Simulation summary

hexagonal Laves phase Mn₂Co₃Ge (space group P6₃/mmc, no. 194)
functional: DFT (PBE)
anisotropy field μ0H_A (PBE): 0.6 T
magnetic hardness parameter κ (PBE): 0.40
theoretical maximum magnetic energy product from PBE: 526 kJ/m³
magnetization μ_0M (PBE): 1.75 T